{"formula": "HfZrCoAs", "case": "(100)-oriented film, roughly 10 angstroms thick, using the ordered phase's crystallographic axes", "xc": "HSEsol", "DOS near EF (about ±0.2 eV) [states/eV per atom]": 0.520}